Cu<sub>2</sub>PuS<sub>3</sub> (P2<sub>1</sub>/m) was studied in r2SCAN+rVV10, where its Pu atomic magnetic moment μ(Pu) equals 4.20 Bohr magnetons.
Ca<sub>2</sub>NiAsN (P4/mmm) was studied in DFT-r2SCAN, where its avg. Bader vol. (Ca) equals 13.3 Å^3, its avg. Bader vol. (Ni) equals 16.5 Å^3, its avg. Bader vol. (As) equals 34.0 Å^3 and its avg. Bader vol. (N) equals 13.9 Å^3.
Within DFT-r2SCAN, Zn<sub>13</sub>Al<sub>16</sub> (I-43m) is found to have a reflectance at 450 nm of 90 %, a reflectance at 550 nm of 90 %, a reflectance at 633 nm of 89 % and a reflectance at 650 nm of 89 %.
Ag3MnPd3O8 (C2/m) was studied in DFT-r2SCAN, where its mean Bader charge on silver atoms equals 0.60 e, its mean Bader charge on manganese atoms equals 1.97 e, its mean Bader charge on palladium atoms equals 1.26 e and its mean Bader charge on oxygen atoms equals -0.94 e.